Sr3IrGa3 (#12)
functional: r2SCAN
density of states at the Fermi level with spin-orbit coupling: 0.75 per eV per atom